First-principles data

DFT-LDA gives Al2Se2Te in R3m, #160 a ΔHf of -0.65 eV atom⁻¹.
GGA-PBE gives TaTiO4 in I41md, #109 a ΔHf of -2.87 eV atom⁻¹.
rev-vdW-DF2 predicts that YInScN3 in P-3m1, #164 (remark: doubtful: it includes the strain energy of another functional's geometry) has a ΔHf of -1.26 eV atom⁻¹.
DFT-LDA predicts that Sc2Ge2Se2S3 in P3m1, #156 (remark: doubtful: it includes the strain energy of another functional's geometry) has a ΔHf of -1.14 eV atom⁻¹.
MACE-MPA-0 (machine-learned potential) predicts that InKOS in Pmm2, #25 has a ΔHf of -1.15 eV atom⁻¹.
SevenNet-0 (machine-learned potential) predicts that SnFeNa in P63/mmc, #194 (remark: not the ground state) has a ΔHf of 0.34 eV atom⁻¹.
r²SCAN gives Ni3Pt3Fe2 in P4mm, #99 (remark: doubtful: it includes the strain energy of another functional's geometry) a ΔHf of -0.20 eV atom⁻¹.
SCAN gives ordered Ti0.2Zr0.8N in Immm, #71 (remark: doubtful: it includes the strain energy of another functional's geometry) a ΔHf of -1.96 eV atom⁻¹.
revTPSS gives Mn3Fe3Sn2 in P-6m2 (remark: doubtful: it includes the strain energy of another functional's geometry) a ΔHf of 0.00 eV atom⁻¹.
PET-OMat-S (machine-learned potential) predicts that ordered SnCdSe1.5Te0.5 in Pmmm, #47 has a ΔHf of -0.39 eV atom⁻¹.
GGA-PBE predicts that LaZn3PAs2 in P-6m2 (remark: doubtful: it includes the strain energy of another functional's geometry) has a ΔHf of -0.32 eV atom⁻¹.
DFT-LDA predicts that Ga2PdLi in Fm-3m, #225 has a ΔHf of -0.57 eV atom⁻¹.
PET-OMAD-S (machine-learned potential) predicts that TlZn3PAs2 in P-6m2, #187 has a ΔHf of -0.02 eV atom⁻¹.
PET-MAD-S 1.6 (machine-learned potential) gives SnC in R3m, #160 a ΔHf of 0.73 eV atom⁻¹.
MACE-MPA-0+D3(BJ) (machine-learned potential) predicts that In3AlP4 in P3m1 has a ΔHf of -0.25 eV atom⁻¹.
r²SCAN predicts that InGaAlP3 in Imm2 (remark: doubtful: it includes the strain energy of another functional's geometry) has a ΔHf of -0.52 eV atom⁻¹.
DFT-LDA gives ordered HfSSe0.5Te0.5 in P3m1, #156 (remark: doubtful: it includes the strain energy of another functional's geometry) a ΔHf of -1.20 eV atom⁻¹.
PET-MAD-S 1.6 (machine-learned potential) gives CdLa2Se4 in I-42d, #122 a ΔHf of -1.82 eV atom⁻¹.
PET-OMat-S (machine-learned potential) predicts that AsVSe4 in P-6m2 (remark: doubtful: it includes the strain energy of another functional's geometry) has a ΔHf of -0.20 eV atom⁻¹.
rev-vdW-DF2 predicts that Ta3Zr3Sb4 in Amm2, #38 (remark: doubtful: it includes the strain energy of another functional's geometry) has a ΔHf of -0.15 eV atom⁻¹.
PET-OMat-S (machine-learned potential) gives ordered In0.5Ga0.5Sb in P3m1, #156 a ΔHf of -0.10 eV atom⁻¹.
SevenNet-0 (machine-learned potential) predicts that In3Co6LiSb3 in P-6m2, #187 has a ΔHf of -0.09 eV atom⁻¹.
GGA-PBEsol gives Zn2HgSTe2 in P3m1, #156 a ΔHf of -0.35 eV atom⁻¹.
rSCAN predicts that VTiZrN3 in P-3m1, #164 (ordered P-3m1 structure with 0% unlike-atom pairs) (remark: doubtful: it includes the strain energy of another functional's geometry) has a ΔHf of -1.66 eV atom⁻¹.